Simulation summary

formula, case, method, remark, result
bare Mo(110) surface, "Cl atom (in Cl2Ti; bonded to Ti, and to Mo of the surface) of the adsorbed product of the step TiCl3* → TiCl2* + Cl* (earlier: TiCl4 dissociates at its bond to Cl), surface concentration Γ = 0.89 nm⁻²", r²SCAN on r²SCAN+rVV10 geometries, the product may have lower forms, "ground-state Bader charge of Cl -0.68 e; Bader charge of Cl with the core hole (hole charge included) -0.09 e; screening electrons gained by the adsorbate with the core hole (Bader count, which overstates charge transfer) 0.65"
bare TiN(100), "Cl atom (in ClMoO2; bonded to Mo, and to Ti of the surface) of the adsorbed product of the step MoO2Cl2 → MoO2Cl* + Cl*, coverage 0.86 per nm²", r²SCAN on r²SCAN+rVV10 geometries, the product may have lower forms, "ground-state Bader charge of Cl -0.66 e; Bader charge of Cl with the core hole (hole charge included) -0.05 e; screening electrons gained by the adsorbate with the core hole (Bader count, which overstates charge transfer) 0.65"
(101)-oriented α-cristobalite SiO2 with a single-silanol surface concentration of 4.9 × 10¹⁴ cm⁻², "Cl atom (in Cl3H2MoN; bonded to Mo; one of 2 alike) of the adsorbed product of the step O-MoCl4* + NH3 → O-MoCl3(NH2)* + HCl (earlier: MoCl5 binds at O-H and loses Cl as HCl), surface concentration Γ = 0.61 nm⁻²", r²SCAN on r²SCAN+rVV10 geometries, the product may have lower forms, "ground-state Bader charge of Cl -0.47 e; Bader charge of Cl with the core hole (hole charge included) 0.11 e; screening electrons gained by the adsorbate with the core hole (Bader count, which overstates charge transfer) 0.17"
pristine β-Si3N4(0001), "Cl atom (bonded to Al, and to Si of the surface; one of 2 alike) of intact adsorbed AlCl3, surface concentration Γ = 0.67 nm⁻²", r²SCAN on r²SCAN+rVV10 geometries, "the surface is metastable, as it has a lower form; at best metastable, as a reacted form is lower", "ground-state Bader charge of Cl -0.77 e; Bader charge of Cl with the core hole (hole charge included) -0.03 e; screening electrons gained by the adsorbate with the core hole (Bader count, which overstates charge transfer) 0.22; max–min spread in initial-state Cl 2p3/2 chemical shifts among like atoms 0.10 eV"